First-principles data

crystal; space group; system; theory; remark; result
rutile GeO2; P4_2/mnm, no. 136; Co_Ge, charge 0, spin 1/2, about D2h symmetry, nucleus: Co with 6 O at 1.87 Å, part of the defect and with the most spin; HSE06 hybrid DFT; not checked against measurements; "⁵⁹Co NQCC -147 MHz; electric field gradient asymmetry parameter 0.30"
monoclinic ZrO2; -; Co_Zr, charge 0, spin 5/2, about C1 symmetry, nucleus: Co with 6 O at 1.84 to 2.15 Å, part of the defect and with the most spin; PBEsol on HSE06 geometries; not checked against measurements; ⁵⁹Co NQCC 54.9 MHz
diamond-cubic Ge; -; Co_Ge, at the measured lattice, charge 0, spin 1/2, about C3v symmetry, nucleus: Co with 4 Ge at 2.35 to 2.38 Å, part of the defect and with the most spin; PBEsol on HSE06 geometries; "not checked against measurements; another electronic state than HSE06's; may be spin-contaminated"; ⁵⁹Co NQCC -25.1 MHz
wurtzite AlN; P63mc; Co on Al's site, charge 0, spin 2, about Cs symmetry, nucleus: Co with 4 N at 1.93 to 1.96 Å, part of the defect and with the most spin; r2SCAN on HSE06 geometries; not checked against measurements; ⁵⁹Co NQCC 182 MHz